Computed values

1. Zr6PdSe2 [P-62m], (10-10) surface, 6.4 Å film: r2SCAN+SOC (remark: doubtful: it includes the strain energy of another functional's geometry) surface energy 1.3 J/m²
2. Zr2ZnAl [I4/mmm], (100) surface, 4.3 Å film: r2SCAN meta-GGA surface energy 1.7 J/m²
3. orthorhombic MgVO3 [Cmcm], (110) surface, 18.6 Å film: HSE06 hybrid DFT surface energy 1.3 J/m²
4. cubic Ti2CrCo [Fm-3m], (110) surface, 4.2 Å film: MACE-MPA-0 (machine-learned potential) surface energy 1.8 J/m²
5. trigonal Na2CdSTe [P3m1], (11-20) surface, 9.1 Å film: HSE06 hybrid DFT surface energy 0.3 J/m²
6. Ba2Bi [I4/mmm], (100) surface, 10.4 Å film: r2SCAN meta-GGA surface energy 0.4 J/m²
7. orthorhombic SrNiGe2 [Cmmm], (100) surface, 4.1 Å film: DFT (PBEsol) (remark: doubtful: the cells may differ in a second way, such as a distortion that only some of them made, so their differences needn't come from the stated change) surface energy 1.0 J/m²
8. rhombohedral Sc4RhPt2Zn [R-3m], (10-10) surface, 6.6 Å film: HSE12s (remark: doubtful: it includes the strain energy of another functional's geometry) surface energy 1.6 J/m²